Calculated properties

formula & space group & system & theory & calculated E_gap [eV] \\
\hline
tetragonal NaMgAs(001) surface & P4/nmm & slab thickness = 14.2 Å & HSE06@PBE & 1.69 \\
MgZn2Te3 & Imm2 & (100) surface, 8.7 Å film & DFT (PBEsol) & 2.07 \\